First-principles data

With r²SCAN, we obtain for a (110)-oriented tetragonal strontium dicarbide surface (film thickness 5.8 Å) a surface energy of 0.4 J/m2. With PBEsol, we obtain for the (11-20) surface of Ga5PAs4 (R3m) (6.0 Å film) an average nearest-neighbor distance ⟨dNN⟩ of 2.413 angstrom, a film thickness measured between the outermost atomic centers of 4.509 angstrom and a shortest interatomic contact of 2.323 angstrom.